Calculations on a neutral W vacancy (V_W) in NbWCrN₃ (Cm) (24-atom cell) with HSE06 yield an average DOS within approximately ±0.4 eV of the Fermi level of 0.145 states/eV per atom, a net spin magnetization integrated over the cell of 0.004 μ_B and a maximum local spin moment of 2.510 μ_B.
Calculations on a neutral Ag vacancy (V_Ag) (6-fold site) in Sr₃Ag₈In₃ (C2/m) (28-atom cell) with HSE03 yield an average DOS within approximately ±0.4 eV of the Fermi level of 0.418 states/eV per atom.
With rev-vdW-DF2, we obtain for Pt substituting for Cu (next to 2 Cu and 4 Zn) in Ba2Cu4Zn5 (C2/m) (12.5% Pt) an average DOS within approximately ±0.4 eV of the Fermi level of 0.447 states/eV per atom.
Calculations on orthorhombic PtSi (Pnma) with r²SCAN yield an average DOS within approximately ±0.4 eV of the Fermi level of 0.228 states/eV per atom.